Calculated properties

Task: estimate the HISS result for the (11-20) surface of Y2Ni2Se in R-3m (7.8 Å film).
Answer: calculated band gap 0.00 eV

Q: What does HSE06+D3(BJ) give for a sheet of USb2O6 in C2/m (1 layer)?
A: The calculated band gap is 3.79 eV.

Q: What does HSE06 hybrid DFT give for RhAsP in P21/c, #14?
A: The calculated band gap is 0.90 eV.

Q: What does SCAN+rVV10 give for the MnFe2Ni3(101) surface in P4/mmm, #123 (d_slab = 7.2 Å)?
A: The calculated band gap is 0.00 eV.

Task: estimate the AM05 result for MgZr5ScSn in Amm2, #38.
Answer: calculated band gap 0.00 eV

Q: What does HISS give for the BeCN2(100) surface in I-4m2, #119 (d_slab = 5.9 Å)?
A: The calculated band gap is 6.14 eV.

Task: estimate the DFT (PBEsol) result for the Mg2Ni3In(10-10) surface in P63/mmc, #194 (d_slab = 8.8 Å).
Answer: calculated band gap 0.00 eV

Task: estimate the MS0 result for LiYbCu2P2 in P-3m1, #164 (remark: 4f levels left out).
Answer: calculated band gap 0.00 eV

Task: estimate the HSE06 hybrid DFT result for Mg4YCu2 in R-3m, #166.
Answer: calculated band gap 0.00 eV

Q: What does HSEsol+SOC give for Co2NiPtB4 in Cm, #8?
A: The calculated band gap is 0.00 eV.

Task: estimate the HSE06 hybrid DFT result for the RbCo2Se2(101) surface in I4/mmm, #139 (d_slab = 7.4 Å) (remark: doubtful).
Answer: calculated band gap 0.45 eV

Task: estimate the HSE06 hybrid DFT result for the (001) surface of MgPd2 in Pnma (16.2 Å film).
Answer: calculated band gap 0.00 eV